{"formula": "W(CO)2(NH3) → W(CO)2 + NH3 (gas phase)", "xc": "B2GP-PLYP-D3(BJ)//ωB97X-D3(BJ)", "remark": "not checked against measurements", "bond dissociation energy at 0 K [eV]": 1.55}
{"formula": "TiN (100), bare", "case": "reaction [C4H9O3P]H* + Ru(EtCp)(dmpd) → [C4H9O3P]Ru(EtCp)* + Hdmpd (Ru(EtCp)(dmpd) = (2,4-dimethylpentadienyl)(ethylcyclopentadienyl)ruthenium) at a full inhibitor layer of butylphosphonic acid (bound by BuPO3H2 → PC4H10O3* + ½ H2; 5.6 per nm²), 1.78 nm² cell, gas at 10 Pa", "xc": "transition-state theory on rev-vdW-DF2//r²SCAN+rVV10", "remark": "not checked against measurements; from a constrained structure, not a true saddle; its electronic state is in doubt; the final products' energy is unknown; with estimated vibrations", "log10 of the net rate per site in s⁻¹, ignoring competing reactions (150 °C)": -103.3, "log10 of the net rate per site in s⁻¹, ignoring competing reactions (250 °C)": -83.8, "log10 of the net rate per site in s⁻¹, ignoring competing reactions (350 °C)": -70.6}
{"formula": "amorphous SiO2 with 4.1 OH per nm²", "case": "band of the torsion of OH bonded to Si (mixed with the motion of the slab's own bonds; one mode per cell) at the reacting site after the step O-H* + SiMe3Cl → O-SiMe3* + HCl, 1.5 nm² cell", "xc": "r²SCAN+rVV10", "remark": "such values missed their lab check in r2SCAN+rVV10; one small patch, and a learned potential made the glass; the product may have lower forms; less sure, as it couples to atoms that were held", "harmonic wavenumber [cm-1]": 753}
{"formula": "a-InGaZnO (In:Ga:Zn = 1:3:2)", "case": "O atom (bonded to 2 Ga and 1 Zn at 1.82 to 1.97 Å) (the lower in coupling of 2 such), defect-free, quenched sample 5", "xc": "r2SCAN", "remark": "such values missed their lab check; a learned potential made the glass", "quadrupole coupling C_Q of ¹⁷O [MHz]": 4.14, "field-gradient asymmetry η": 0.63}
{"formula": "gaseous WFCl4", "case": "name: tetrachlorofluorotungsten", "xc": "ωB97M-V//ωB97X-D3(BJ)", "W 5d share of the extra electron's orbital in the relaxed anion [%]": 68, "Cl 3p share of the extra electron's orbital in the relaxed anion [%]": 22, "F 2p share of the extra electron's orbital in the relaxed anion [%]": 6, "share of the extra electron's orbital in the relaxed anion that lies outside the free atoms' occupied shells [%]": 4, "root-mean-square radius of the extra electron's orbital in the relaxed anion [Å]": 1.6}
{"formula": "vacancy of O at the head-to-tail 90° domain wall on (011) in polar orthorhombic (Pca21) HfO2", "case": "a twin that exchanges b and c, by the operation (a,c,b), charge +2, defect at (0.25, 0.75, 0.75) of the non-polar parent's cell, 3-fold O site, one defect per 74 Å² of wall", "xc": "HSE06 on r²SCAN+rVV10 geometries", "remark": "not checked against measurements; the periodic cell distorts the wall's potential step; uncorrected for its images' field, which can attract the wall", "size of its energy difference between the two domains [eV]": 0.001}
{"formula": "ZrCp(NMe2)3 adsorbed on Si(111), with one H on each top Si atom", "case": "coverage 0.87 per nm², intact", "xc": "r²SCAN+rVV10", "remark": "not checked against measurements", "adsorption energy (negative if bound) [eV]": -0.58}
{"formula": "amorphous HfO2 MIM capacitor with W(110) electrodes", "case": "model's 20 Hf atoms bonded to six O in the amorphous HfO2 in a stack", "xc": "PBEsol on r²SCAN geometries", "remark": "atoms' shifts narrowly missed their lab check; one small model of the interface; the stack has a lower, rebuilt form; the shift's zero is unsure by a few tenths of an eV; the frozen core made Hf's shifts 21% too large in test molecules", "mean initial-state Hf 4f binding-energy shift (relative to the mean line 3 to 5.5 Å from the metal in the amorphous HfO2) [eV]": -0.10, "lowest initial-state Hf 4f binding-energy shift (relative to the mean line 3 to 5.5 Å from the metal in the amorphous HfO2) [eV]": -0.66, "highest initial-state Hf 4f binding-energy shift (relative to the mean line 3 to 5.5 Å from the metal in the amorphous HfO2) [eV]": 0.59}
{"formula": "InGaZnO4", "sg": "P2/m", "case": "N on O's site next to interstitial H, Ga and Zn ordered in rows, charge 0, Cs symmetry, local vibrational mode: the highest of 3, mainly a stretch of N-H", "xc": "r2SCAN", "isotope shift of the harmonic wavenumber (D in place of the defect's H) [cm-1]": -957.6, "harmonic H/D wavenumber ratio (D in place of the defect's H)": 1.374, "isotope shift of the harmonic wavenumber (¹⁵N in place of ¹⁴N at the defect's N) [cm-1]": -6.7}
{"formula": "reaction Rh(acac)(cod)* + O* → Rh(acac)* + cyclo[CH(O)CH2CH2CHCHCH2CH2CH]* on Rh(211)", "case": "acac: acetylacetonate, cod: 1,5-cyclooctadiene", "xc": "rev-vdW-DF2", "remark": "this method missed its lab check; the saddle is only one stage's, and another may be higher; a much lower path may exist; DFT didn't follow the whole path", "activation barrier from the separately adsorbed reactants [eV]": 2.87}
{"formula": "threefold-coordinated Si with a dangling bond and three Si neighbours near the interface of SiO2 with Si0.75Ge0.25(001) pseudomorphically strained to Si", "case": "0.8 Å into the Si0.75Ge0.25 from interface 2, total charge 0, reaction: Si• + H2O → Si-OH + H", "xc": "HSE06 + transition-state theory with a kT/h prefactor", "remark": "one path at one site in one model; the bonds that change differ from those named; the released atom ends up bonded, not free; not checked against measurements", "log10 of the zero-point-corrected reverse rate per second (at 125 °C)": 2.2, "log10 of the zero-point-corrected reverse rate per second (at 400 °C)": 6.8}
{"formula": "amorphous Si3N4 with 4.3 NH2 and 4.3 NH per nm²", "case": "reaction N-H* + Hf(NEtMe)4 → N-Hf(NEtMe)3* + HNEtMe (Hf(NEtMe)4 = tetrakis(ethylmethylamido)hafnium) at a full inhibitor layer of butanal (bound by butanal → C4H8O*; 0.9 per nm²), 1.16 nm² cell, gas at 10 Pa", "xc": "transition-state theory on rev-vdW-DF2//r²SCAN+rVV10", "remark": "not checked against measurements; crowded by its periodic images; its edge-sharing tetrahedra may be unusually reactive; one patch of a glass that a learned potential made; the slab has a lower form; with estimated vibrations", "Arrhenius activation energy of the reaction from the adsorbed state (250 °C) [eV]": 0.61, "log10 of the rate constant of the reaction from the adsorbed state in s⁻¹ (250 °C)": 5.2}
{"formula": "ZnO (zinc monoxide)", "sg": "P63mc", "case": "intrinsic I_1 fault on the (0001) plane, under 3% compressive strain along the plane's normal, counting the work against that constant stress", "xc": "HSE06 on r²SCAN geometries", "step in an electron's potential energy across the fault (going towards the cation face) [eV]": -0.128}
{"formula": "HfCd", "sg": "P4/nmm", "case": "r2SCAN structure", "xc": "r2SCAN", "mean Fermi velocity [×10⁵ m/s]": 6.76}
{"formula": "4H-SiC(0001), with one H on each top Si atom, after adsorbing 3.1 HCl per nm²", "case": "removal of one surface atom as SiH2Cl(g), 0.98 nm² cell", "xc": "r²SCAN+rVV10", "remark": "not checked against measurements; a rebuilt layer, which a real surface needn't reach; an upper bound; on the hexagonally stacked one of this polytype's two terraces", "removal energy (at the easiest site found, with any ligands taken from the surface) [eV]": 2.91}
{"formula": "Ru (elemental ruthenium)", "sg": "P63/mmc", "case": "B at a vacancy trap site, B next to 8 Ru, including the vacancy's formation, B taken from α-rhombohedral B", "xc": "r²SCAN+rVV10 on rescaled r²SCAN geometries", "remark": "not checked against measurements", "solution energy (without zero-point energy) [eV]": 2.05}
{"formula": "surface step BH3* + Cl* → BH2* + HCl* on an Mo(110) slab carrying 5.3 preadsorbed Cl atoms per nm²", "case": "1.12 nm² cell", "xc": "rev-vdW-DF2", "remark": "this method missed its lab check on clean surfaces' barriers; the layer rearranges into a higher form than its reference, and a lower one may exist", "activation barrier from the separately adsorbed reactants [eV]": 2.04}
{"formula": "otherwise hydrogen-terminated Ge(110) surface", "case": "reaction SnH4(g) → SnH3* + H* (dissociative adsorption) at two bonded surface atoms (bare Ge and bare Ge), 1.36 nm² cell", "xc": "HSE06-D3(BJ)//r²SCAN+rVV10 with a ωB97M-V cluster correction", "remark": "r2SCAN+rVV10 missed its lab check on barriers", "activation barrier (from the adsorbed state) [eV]": 0.45, "transition-state energy (relative to the separated reactants) [eV]": -0.08, "reverse barrier [eV]": 2.04, "overall barrier (largest rise from any state to a later one) [eV]": 0.45}
{"formula": "Cd–I pair (neutral atoms, isolated)", "case": "lowest electronic state found, relative to the separate atoms", "xc": "scalar-relativistic Hartree-Fock", "remark": "not checked against measurements", "interaction energy (2.4 Å apart) [eV]": -0.571, "interaction energy (2.6 Å apart) [eV]": -1.053}
{"formula": "the third transition state in the aqueous cleavage of the B-O bond of B(OH)2-OSi(OH)3 (a cluster model of borosilicate glass) by two HF", "case": "3 further explicit waters, etchant at 1 mol/L, its parts already together, associative path; at this point: B-O breaks and 3 H transfers", "xc": "ωB97M-V/SMD//B3LYP-D4", "B-O Wiberg bond order (bond to the leaving group)": 0.28, "intrinsic atomic orbital charge on the central B [e]": 1.01, "intrinsic atomic orbital charge on the leaving O [e]": -0.83}
{"formula": "AlB2-type scandium diboride", "sg": "P6/mmm", "xc": "r²SCAN + Boltzmann transport", "remark": "this method missed its lab check", "phonon-limited resistivity at 295 K (along a) [μΩ cm]": 8.16, "phonon-limited resistivity at 295 K (along c) [μΩ cm]": 9.03, "phonon-limited resistivity at 295 K (averaged over directions) [μΩ cm]": 8.43}
{"formula": "adsorbed CF2 on hydroxylated alpha-Al2O3(0001), 15.3 bridging OH/nm²", "case": "coverage 0.73 per nm², intact", "xc": "HSE06-D3//r²SCAN+rVV10", "remark": "not checked against measurements", "adsorption energy (negative if bound) [eV]": -0.58}
{"formula": "diamond (carbon)", "case": "point defect Ni_C, net spin 3 μB at charge -1 and 2 μB at charge -2", "xc": "HSE06 + one-dimensional multiphonon theory", "remark": "from an extrapolated curve; other routes probably dominate; such values missed their lab check badly, and real capture can be far faster", "direct multiphonon capture cross-section at 300 K (electron capture at charge -1) [cm²]": 1.5e-21, "direct multiphonon capture cross-section at 150 K (electron capture at charge -1) [cm²]": 5.9e-23, "direct multiphonon capture cross-section at 450 K (electron capture at charge -1) [cm²]": 1.1e-20, "direct multiphonon capture coefficient at 300 K (electron capture at charge -1) [cm³/s]": 2.5e-14, "activation energy of the capture cross-section near 300 K (electron capture at charge -1) [eV]": 0.13}
{"formula": "pristine Cu(100)", "case": "ordered monolayer of the phosphonic acid C4H11O3P (R-PO(OH)2 → RPO3* + H2, R = butyl), 4.51 molecules per nm², 2 per cell", "xc": "optB88-vdW on rev-vdW-DF2 geometries", "remark": "not checked against measurements", "reaction energy per molecule (from the uncoated surface and the gas, negative if favourable) [eV]": -1.51}